DFT results

additional Ir atom in organosilicate glass (SiCOH) with a 25% fraction of CH₂ bridging groups, EF − E_VBM = Eg/2 by PBEsol on r²SCAN geometries (remark: not checked against measurements; the glass is a bond-switching model) => equilibrium charge state 0.00 e